* Zn2BeO3 (Imm2), (132) surface: r2SCAN meta-GGA specific surface energy 1.17 J/m2
* Zn9Ir2Ru(12-34) surface (P-3m1): r2SCAN meta-GGA (remark: perhaps lowered by a distortion) specific surface energy 1.22 J/m2
* BiPb2Sr(131) surface (Cmcm): r²SCAN+rVV10 specific surface energy 0.47 J/m2
* Ni3Mg4O8(101) surface (Cmmm): r2SCAN meta-GGA specific surface energy 1.11 J/m2
* N6H24Rb3TlMg9RuF30(100) surface (P1): r2SCAN meta-GGA specific surface energy 0.50 J/m2
* Al2Zr4CaC3(0001) surface (P-3m1): r2SCAN meta-GGA specific surface energy 1.03 J/m2
* Li2RuAl (F-43m), (210) surface: r2SCAN meta-GGA specific surface energy 1.48 J/m2
* 4H-GaAs(11-20) surface: DFT-LDA specific surface energy 0.75 J/m2; vs lab value: GaAs (F-43m): surface energy = 0.87 J/m² ((110) face, fracture energy, fracture experiments)
* RhPt6Ge (I4mm), (110) surface: r2SCAN meta-GGA specific surface energy 1.38 J/m2
* MoCuCsS4(130) surface (I-4): r2SCAN meta-GGA specific surface energy 0.15 J/m2
* MnPtSi (Pnma), (100) surface: r2SCAN meta-GGA specific surface energy 1.28 J/m2
* Nb3HfSe2(10-2) surface (P21/m): r²SCAN+rVV10 (remark: perhaps lowered by a distortion) specific surface energy 0.51 J/m2
* AlFe(001) surface (Imma): r2SCAN meta-GGA specific surface energy 1.70 J/m2
* RuLa2(118) surface (I4/mmm): r²SCAN+rVV10 specific surface energy 0.57 J/m2
* Ca3P2O8(001) surface (P-1): r2SCAN meta-GGA specific surface energy 0.64 J/m2
* AuHgTeI(112) surface (Pmma): r²SCAN+rVV10 (remark: perhaps lowered by a distortion) specific surface energy 0.26 J/m2
* NbKTeO6(103) surface (P41): r2SCAN meta-GGA (remark: may be polar) specific surface energy 1.07 J/m2
* SnAg3Ge4P6(301) surface (I-42m): r2SCAN meta-GGA (remark: perhaps lowered by a distortion) specific surface energy 0.84 J/m2
* IrOs4Ta2GeB2(110) surface (P4/mbm): r2SCAN meta-GGA specific surface energy 2.60 J/m2
* Al2SiO5 (Pnnm), (110) surface: r2SCAN meta-GGA specific surface energy 0.82 J/m2
* Ho3Er3Ta4B20 (Cmmm), (111) surface: r²SCAN+rVV10 specific surface energy 2.84 J/m2
* OsFeW2Ge2(112) surface (P-4m2), spin polarisation off: r2SCAN meta-GGA specific surface energy 2.76 J/m2
* CuRb17C18O18N18(111) surface (C2): r2SCAN meta-GGA specific surface energy 0.23 J/m2
* CuTcO4 (Pna21), (211) surface: r²SCAN+U+rVV10 specific surface energy 0.35 J/m2